Calculated properties

tetragonal Ag1 In2 Sn2(100) surface [I4mm] (13.0 Å film) was studied in HSE06 hybrid DFT, where its computed band gap equals 0.00 eV.